Calculated properties

Task: estimate the DFT-r2SCAN result for H_i in a-In-Zn-O (In:Zn = 1:1) (charge +1, as a hydroxyl whose O is bonded to Zn at 2.18 Å, In at 2.24 Å, In at 2.25 Å, with the next O 1.68 Å from H) (remark: a learned potential made the glass; this method's wavenumbers just missed their lab check).
Answer: harmonic O-H stretch wavenumber 3252 cm-1, O-H bond length 0.986 Å and Bader charge of H 0.59 e